Calculated properties

tetragonal TiSrO3, complex of substitutional F on the O site and substitutional Al on the Ti site (FO–AlTi), charge +1, spin 1/2, on the O site with 4 Sr and 2 Ti at a mean 2.49 Å, about C1 symmetry, nucleus: O with 1 Al at 1.88 Å, 1 Ti at 1.90 Å and 3 Sr at 2.75 to 2.80 Å, 2.71 Å from the atom with the most spin
functional: PBEsol on HSE06 geometries
remark: some of the distortion may be the host's own
isotropic hyperfine interaction with the oxygen-17 nucleus: -1.39 MHz
¹⁷O anisotropic hfi parameter (A∥ − a)/2: -5.15 MHz
¹⁷O quadrupole coupling constant: -0.84 MHz
N↑ − N↓ in the atom's Voronoi cell: 0.032 electrons

hexagonal La2O3 in P-3m1, Fe on La's site, charge +3, spin 2, about C1 symmetry, nucleus: O with 1 Fe at 1.71 Å and 3 La at 2.63 to 2.87 Å, 1.71 Å from the atom with the most spin
functional: PBEsol on HSE06 geometries
remark: this charge is never the stable one; a lower, rearranged state exists; not a gapped ground state in this method
isotropic hyperfine interaction with the oxygen-17 nucleus: -6.09 MHz
¹⁷O anisotropic hfi parameter (A∥ − a)/2: 6.52 MHz
¹⁷O quadrupole coupling constant: -4.59 MHz
N↑ − N↓ in the atom's Voronoi cell: 0.246 electrons

MgO, substitutional Ti on the Mg site (TiMg), charge 0, spin 1, about C2h symmetry, nucleus: O with 5 Mg at 2.07 to 2.12 Å and 1 Ti at 2.14 Å, 2.14 Å from the atom with the most spin, mean of 4 alike
functional: r²SCAN on HSE06 geometries
remark: in a test radical the isotropic part was over 25% off the all-electron value
isotropic hyperfine interaction with the oxygen-17 nucleus: -0.77 MHz
¹⁷O anisotropic hfi parameter (A∥ − a)/2: -1.92 MHz

monoclinic ZrO2 in #14, complex of substitutional Sr on the Zr site and substitutional Nb on the Zr site (SrZr–NbZr), charge -2, spin 1/2, about C1 symmetry, nucleus: O with 3 Zr at 2.07 to 2.34 Å and 1 Nb at 2.29 Å, 2.29 Å from the atom with the most spin
functional: hybrid DFT (HSE06)
isotropic hyperfine interaction with the oxygen-17 nucleus: -0.64 MHz
¹⁷O anisotropic hfi parameter (A∥ − a)/2: -2.91 MHz
N↑ − N↓ in the atom's Voronoi cell: 0.027 electrons
local p-channel spin population (PAW-sphere projection): 0.005 electrons

alpha-Al2O3, complex of substitutional Y on the Al site and substitutional C on the O site (YAl–CO), charge -1, spin 1/2, about C1 symmetry, nucleus: O with 4 Al at 1.85 to 1.96 Å, 2.65 Å from the atom with the most spin
functional: hybrid DFT (HSE06)
isotropic hyperfine interaction with the oxygen-17 nucleus: -23.8 MHz
¹⁷O anisotropic hfi parameter (A∥ − a)/2: -4.28 MHz
¹⁷O quadrupole coupling constant: 2.11 MHz
nuclear quadrupole coupling asymmetry η: 0.48
N↑ − N↓ in the atom's Voronoi cell: 0.029 electrons
s-orbital spin population in the atom's PAW sphere: 0.003 electrons

polar orthorhombic HfO2 in #29, complex of a vacancy on the O sublattice and substitutional Zr on the Hf site (VO–ZrHf), charge -1, spin 1/2, on the O site with 4 Hf at a mean 2.18 Å, about C1 symmetry, nucleus: O with 3 Hf at 2.11 to 2.22 Å and 1 Zr at 2.16 Å, 2.16 Å from the atom with the most spin
functional: PBEsol on HSE06 geometries
remark: the electron may be partly the host's own
isotropic hyperfine interaction with the oxygen-17 nucleus: -1.93 MHz
¹⁷O anisotropic hfi parameter (A∥ − a)/2: -2.23 MHz
¹⁷O quadrupole coupling constant: -1.39 MHz
N↑ − N↓ in the atom's Voronoi cell: 0.035 electrons

low quartz (SiO2), complex of substitutional Ga on the Si site and substitutional Ga on the Si site (GaSi–GaSi), charge -1, spin 1/2, about C1 symmetry, nucleus: O with 2 Ga at 1.90 to 1.92 Å, with the most spin
functional: PBEsol on HSE06 geometries
isotropic hyperfine interaction with the oxygen-17 nucleus: -24.9 MHz
¹⁷O anisotropic hfi parameter (A∥ − a)/2: -111 MHz
¹⁷O quadrupole coupling constant: -11.0 MHz
N↑ − N↓ in the atom's Voronoi cell: 0.771 electrons

ZrHfO4 in #7, complex of substitutional F on the O site and substitutional Al on the Zr site (FO–AlZr), polar orthorhombic phase, Hf and Zr in alternate (001) planes, charge -1, spin 1/2, on the O site with 1 Hf and 2 Zr at a mean 2.11 Å, about C1 symmetry, nucleus: O with 2 Zr at 2.11 to 2.31 Å and 2 Hf at 2.13 to 2.18 Å, 2.31 Å from the atom with the most spin
functional: PBEsol on HSE06 geometries
isotropic hyperfine interaction with the oxygen-17 nucleus: -5.27 MHz
¹⁷O anisotropic hfi parameter (A∥ − a)/2: -5.64 MHz
¹⁷O quadrupole coupling constant: -0.96 MHz
N↑ − N↓ in the atom's Voronoi cell: 0.074 electrons